Calculations on Co2YKO6 in P4/mmm with MACE-MPA-0 (machine-learned potential) yield a compression modulus of 142 GPa.
With GGA-PBE, we obtain for ZrHfN2 in P-6m2 a compression modulus of 254 GPa.